Calculated properties

Pt2SSe3 in P-1 was studied in optB88-vdW (remark: doubtful: it relaxed to a cell whose proportions differ from the given one's by over 8%), where its ΔHf equals -0.41 eV/atom.